| Compound | Symmetry | Method | Result |
|---|---|---|---|
| Ca2Ti2S3O3 | Fmm2 | HSE06 hybrid DFT | calculated density 3.322 g/cm3; mean nearest-neighbor separation 2.106 Å; cell parameter a 8.090 Å; unit cell dimension b 9.939 Å; length of lattice vector c 7.957 Å; mean bond length at the O site for 2-fold coordination 2.011 Å |
| NaLi2Nb3Rh3In3 | Imm2 | HSE06 hybrid DFT | calculated density 8.397 g/cm3; mean nearest-neighbor separation 2.714 Å; cell parameter a 4.484 Å; unit cell dimension b 13.45 Å; length of lattice vector c 6.354 Å; mean bond length at the Li site for 8-fold coordination 2.730 Å |
| BeCd$_2$Hg$_2$S$_5$ | No. 1 | HSE06 hybrid DFT | calculated density 5.771 g/cm3; mean nearest-neighbor separation 2.335 Å; cell parameter a 5.704 Å; unit cell dimension b 6.942 Å; length of lattice vector c 6.948 Å; mean bond length at the Cd site for 4-fold coordination 2.547 Å |
| Nb2TiSnS4Se4 | C2/m | r²SCAN+rVV10 | calculated density 5.089 g/cm3; mean nearest-neighbor separation 2.535 Å; cell parameter a 24.74 Å; unit cell dimension b 3.518 Å; length of lattice vector c 6.167 Å; lattice parameter β (conventional cell) 104.4 degrees |
| CuAgTlAlS$_4$ | No. 82 | r2SCAN meta-GGA | calculated density 5.084 g/cm3; mean nearest-neighbor separation 2.344 Å; cell parameter a 5.682 Å; length of lattice vector c 10.74 Å; mean bond length at the Ag site for 4-fold coordination 2.552 Å; mean bond length at the Cu site for 4-fold coordination 2.302 Å |
| Sr2AcYO4I2 | No. 38 | r2SCAN meta-GGA | calculated density 5.491 g/cm3; mean nearest-neighbor separation 2.573 Å; cell parameter a 5.966 Å; unit cell dimension b 5.964 Å; length of lattice vector c 13.75 Å; mean bond length at the Ac site for 4-fold coordination 2.409 Å |
| Fe$_9$Al$_8$In$_4$ | No. 1 | DFT (PBEsol) | calculated density 6.517 g/cm3; mean nearest-neighbor separation 2.472 Å; cell parameter a 6.318 Å; unit cell dimension b 6.488 Å; length of lattice vector c 7.939 Å; mean bond length at the Al site for 6-fold coordination 2.553 Å |
| RbCdSbBr6 | P312 | r2SCAN meta-GGA | calculated density 3.864 g/cm3; mean nearest-neighbor separation 2.868 Å; cell parameter a 7.241 Å; length of lattice vector c 7.563 Å; mean bond length at the Br site for 2-fold coordination 2.807 Å |
| Ba2CaNi3Sn3Ge6 | Fmm2 | r2SCAN meta-GGA | calculated density 6.626 g/cm3; mean nearest-neighbor separation 2.644 Å; cell parameter a 6.485 Å; unit cell dimension b 19.35 Å; length of lattice vector c 10.25 Å; mean bond length at the Ba site for 17-fold coordination 3.480 Å |
| Al$_3$GaGe$_4$Se$_4$ | No. 6 | r²SCAN+D3(BJ) | calculated density 4.343 g/cm3; mean nearest-neighbor separation 2.431 Å; cell parameter a 6.678 Å; unit cell dimension b 3.861 Å; length of lattice vector c 11.44 Å; lattice parameter β (conventional cell) 101.2 degrees |
| germanium ditelluride (GeTe$_2$) | No. 122 | DFT (PBEsol) | calculated density 5.778 g/cm3; mean nearest-neighbor separation 2.611 Å; cell parameter a 5.803 Å; length of lattice vector c 11.19 Å; mean bond length at the Te site for 2-fold coordination 2.611 Å |
| La$_2$Al$_2$SiGeO$_{10}$ | No. 5 | HSE06 hybrid DFT | calculated density 5.258 g/cm3; mean nearest-neighbor separation 1.797 Å; cell parameter a 6.646 Å; unit cell dimension b 8.832 Å; length of lattice vector c 6.826 Å; lattice parameter β (conventional cell) 110.9 degrees |
| YScAsTe | Cm | r2SCAN meta-GGA | calculated density 5.579 g/cm3; mean nearest-neighbor separation 2.819 Å; cell parameter a 7.089 Å; unit cell dimension b 12.30 Å; length of lattice vector c 7.274 Å; lattice parameter β (conventional cell) 108.7 degrees |
| Li$_2$Si$_3$GeAs$_6$ | No. 1 | r2SCAN meta-GGA | calculated density 3.925 g/cm3; mean nearest-neighbor separation 2.358 Å; cell parameter a 6.838 Å; unit cell dimension b 6.845 Å; length of lattice vector c 6.940 Å; mean bond length at the Ge site for 4-fold coordination 2.447 Å |
| W$_2$B$_2$C | No. 44 | r2SCAN meta-GGA | calculated density 13.93 g/cm3; mean nearest-neighbor separation 1.931 Å; cell parameter a 2.992 Å; unit cell dimension b 3.136 Å; length of lattice vector c 10.19 Å; mean nearest-neighbour (NN) separation for boron 1.715 Å |
| Mg$_2$Hg$_2$TeSe$_3$ | No. 6 | r2SCAN meta-GGA | calculated density 5.724 g/cm3; mean nearest-neighbor separation 2.623 Å; cell parameter a 6.174 Å; unit cell dimension b 4.394 Å; length of lattice vector c 8.708 Å; lattice parameter β (conventional cell) 90.15 degrees |